DFT results

tetragonal Zr$_2$AsN (space group #123)
functional: DFT (PBEsol)
elastic tensor component C$_{13}$: 57.27 GPa
elastic tensor component C$_{33}$: 388.1 GPa
elastic tensor component C$_{44}$: 55.37 GPa
Voigt-Reuss-Hill Poisson ratio ν$_{VRH}$: 0.270
v$_L$ (polycrystal): 6.387 km/s
isotropic aggregate V$_S$: 3.583 km/s

Ru2PtAg (space group R3m)
functional: DFT (PBEsol)
elastic tensor component C$_{13}$: 123.7 GPa
elastic tensor component C$_{33}$: 384.5 GPa
elastic tensor component C$_{44}$: 61.80 GPa
Voigt-Reuss-Hill Poisson ratio ν$_{VRH}$: 0.310
v$_L$ (polycrystal): 5.148 km/s
isotropic aggregate V$_S$: 2.702 km/s

rhombohedral LaYSeS (space group #160)
functional: DFT (PBEsol)
elastic tensor component C$_{13}$: 75.08 GPa
elastic tensor component C$_{33}$: 117.0 GPa
elastic tensor component C$_{44}$: 70.02 GPa
Voigt-Reuss-Hill Poisson ratio ν$_{VRH}$: 0.297
v$_L$ (polycrystal): 4.866 km/s
isotropic aggregate V$_S$: 2.614 km/s

ZnSiO3 (space group R3m)
functional: vdW-DF2
elastic tensor component C$_{13}$: 98.54 GPa
elastic tensor component C$_{33}$: 378.6 GPa
elastic tensor component C$_{44}$: 65.45 GPa
Voigt-Reuss-Hill Poisson ratio ν$_{VRH}$: 0.361

rhombohedral La$_2$AsBi (space group #166)
functional: DFT (PBEsol)
elastic tensor component C$_{13}$: 47.78 GPa
elastic tensor component C$_{33}$: 90.23 GPa
elastic tensor component C$_{44}$: 51.25 GPa
Voigt-Reuss-Hill Poisson ratio ν$_{VRH}$: 0.270
v$_L$ (polycrystal): 3.787 km/s
isotropic aggregate V$_S$: 2.127 km/s

rhombohedral BaB$_2$GeO$_6$ (space group #148)
functional: HSE12
elastic tensor component C$_{13}$: 85.94 GPa
elastic tensor component C$_{33}$: 124.7 GPa
elastic tensor component C$_{44}$: 35.74 GPa
Voigt-Reuss-Hill Poisson ratio ν$_{VRH}$: 0.309

rhombohedral CdIn$_4$P$_4$Se (space group #160)
functional: DFT (PBEsol)
elastic tensor component C$_{13}$: 37.85 GPa
elastic tensor component C$_{33}$: 116.8 GPa
elastic tensor component C$_{44}$: 23.78 GPa
Voigt-Reuss-Hill Poisson ratio ν$_{VRH}$: 0.307
v$_L$ (polycrystal): 4.510 km/s
isotropic aggregate V$_S$: 2.380 km/s

Mn2Rh3Sb (space group P-3m1)
functional: DFT (r2SCAN)
elastic tensor component C$_{13}$: 118.1 GPa
elastic tensor component C$_{33}$: 317.8 GPa
elastic tensor component C$_{44}$: 69.42 GPa
maximum local spin moment: 4.088 μ_B
Voigt-Reuss-Hill Poisson ratio ν$_{VRH}$: 0.315
v$_L$ (polycrystal): 5.395 km/s

trigonal Fe$_3$Co$_2$Pt (space group #164)
functional: DFT (r2SCAN)
elastic tensor component C$_{13}$: 139.1 GPa
elastic tensor component C$_{33}$: 334.8 GPa
elastic tensor component C$_{44}$: 51.01 GPa
maximum local spin moment: 3.192 μ_B
Voigt-Reuss-Hill Poisson ratio ν$_{VRH}$: 0.353
v$_L$ (polycrystal): 5.144 km/s

Pt2PdNi6 (space group P42/mnm)
functional: DFT (r2SCAN)
elastic tensor component C$_{13}$: 167.7 GPa
elastic tensor component C$_{33}$: 287.4 GPa
elastic tensor component C$_{44}$: 107.9 GPa
maximum local spin moment: 0.893 μ_B
Voigt-Reuss-Hill Poisson ratio ν$_{VRH}$: 0.318
v$_L$ (polycrystal): 5.039 km/s

rhombohedral BaMgAuZn (space group #160)
functional: DFT (PBEsol)
elastic tensor component C$_{13}$: 21.24 GPa
elastic tensor component C$_{33}$: 49.93 GPa
elastic tensor component C$_{44}$: 10.16 GPa
Voigt-Reuss-Hill Poisson ratio ν$_{VRH}$: 0.322
v$_L$ (polycrystal): 3.062 km/s
isotropic aggregate V$_S$: 1.568 km/s

tetragonal ScRhPtSn (space group #119)
functional: DFT (PBEsol)
elastic tensor component C$_{13}$: 147.8 GPa
elastic tensor component C$_{33}$: 250.7 GPa
elastic tensor component C$_{44}$: 71.44 GPa
Voigt-Reuss-Hill Poisson ratio ν$_{VRH}$: 0.337
v$_L$ (polycrystal): 4.694 km/s
isotropic aggregate V$_S$: 2.326 km/s

rhombohedral KRhTe$_2$ (space group #160)
functional: DFT (PBEsol)
elastic tensor component C$_{13}$: 26.44 GPa
elastic tensor component C$_{33}$: 55.08 GPa
elastic tensor component C$_{44}$: 18.86 GPa
Voigt-Reuss-Hill Poisson ratio ν$_{VRH}$: 0.282
v$_L$ (polycrystal): 3.557 km/s
isotropic aggregate V$_S$: 1.960 km/s

KInCl3 (space group R3)
functional: DFT (LDA)
elastic tensor component C$_{13}$: 20.39 GPa
elastic tensor component C$_{33}$: 18.97 GPa
elastic tensor component C$_{44}$: 9.18 GPa
Voigt-Reuss-Hill Poisson ratio ν$_{VRH}$: 0.382

NaLi2AgI4 (space group I-42m)
functional: DFT (PBEsol)
elastic tensor component C$_{13}$: 15.98 GPa
elastic tensor component C$_{33}$: 19.28 GPa
elastic tensor component C$_{44}$: 5.47 GPa
Voigt-Reuss-Hill Poisson ratio ν$_{VRH}$: 0.405
v$_L$ (polycrystal): 2.379 km/s
isotropic aggregate V$_S$: 0.949 km/s

Sr5Se4Te (space group I4/m)
functional: DFT (PBEsol)
elastic tensor component C$_{13}$: 13.63 GPa
elastic tensor component C$_{33}$: 100.6 GPa
elastic tensor component C$_{44}$: 19.62 GPa
Voigt-Reuss-Hill Poisson ratio ν$_{VRH}$: 0.237
v$_L$ (polycrystal): 4.099 km/s
isotropic aggregate V$_S$: 2.405 km/s

hexagonal Co$_5$Ni (space group #189)
functional: DFT (PBEsol)
elastic tensor component C$_{13}$: 134.8 GPa
elastic tensor component C$_{33}$: 466.3 GPa
elastic tensor component C$_{44}$: 109.4 GPa
maximum local spin moment: 1.629 μ_B
Voigt-Reuss-Hill Poisson ratio ν$_{VRH}$: 0.288
v$_L$ (polycrystal): 6.541 km/s

tetragonal Ni$_2$AuIn (space group #119)
functional: DFT (PBEsol)
elastic tensor component C$_{13}$: 143.8 GPa
elastic tensor component C$_{33}$: 223.2 GPa
elastic tensor component C$_{44}$: 52.65 GPa
Voigt-Reuss-Hill Poisson ratio ν$_{VRH}$: 0.387

tetragonal MnRh$_5$In$_4$ (space group #123)
functional: DFT (PBEsol)
elastic tensor component C$_{13}$: 160.1 GPa
elastic tensor component C$_{33}$: 221.4 GPa
elastic tensor component C$_{44}$: 96.39 GPa
maximum local spin moment: 3.768 μ_B
Voigt-Reuss-Hill Poisson ratio ν$_{VRH}$: 0.340
v$_L$ (polycrystal): 4.918 km/s

tetragonal IrPdCo$_2$Si$_2$ (space group #99)
functional: DFT (r2SCAN)
elastic tensor component C$_{13}$: 185.7 GPa
elastic tensor component C$_{33}$: 327.1 GPa
elastic tensor component C$_{44}$: 65.73 GPa
maximum local spin moment: 1.127 μ_B
Voigt-Reuss-Hill Poisson ratio ν$_{VRH}$: 0.357
v$_L$ (polycrystal): 5.465 km/s

tetragonal CoCu (space group #129)
functional: DFT (PBEsol)
elastic tensor component C$_{13}$: 165.8 GPa
elastic tensor component C$_{33}$: 245.6 GPa
elastic tensor component C$_{44}$: 120.5 GPa
maximum local spin moment: 1.606 μ_B
Voigt-Reuss-Hill Poisson ratio ν$_{VRH}$: 0.315
v$_L$ (polycrystal): 5.650 km/s

tetragonal TiAgAl$_2$ (space group #99)
functional: DFT (PBEsol)
elastic tensor component C$_{13}$: 103.2 GPa
elastic tensor component C$_{33}$: 108.8 GPa
elastic tensor component C$_{44}$: 81.31 GPa
Voigt-Reuss-Hill Poisson ratio ν$_{VRH}$: 0.359
v$_L$ (polycrystal): 5.312 km/s
isotropic aggregate V$_S$: 2.493 km/s

tetragonal VPdAu (space group #107)
functional: DFT (PBEsol)
elastic tensor component C$_{13}$: 161.8 GPa
elastic tensor component C$_{33}$: 270.9 GPa
elastic tensor component C$_{44}$: 93.18 GPa
Voigt-Reuss-Hill Poisson ratio ν$_{VRH}$: 0.334
v$_L$ (polycrystal): 4.745 km/s
isotropic aggregate V$_S$: 2.370 km/s

BeOsSi (space group I4mm)
functional: SG4
elastic tensor component C$_{13}$: 125.1 GPa
elastic tensor component C$_{33}$: 587.7 GPa
elastic tensor component C$_{44}$: 223.8 GPa
Voigt-Reuss-Hill Poisson ratio ν$_{VRH}$: 0.189
v$_L$ (polycrystal): 6.907 km/s
isotropic aggregate V$_S$: 4.279 km/s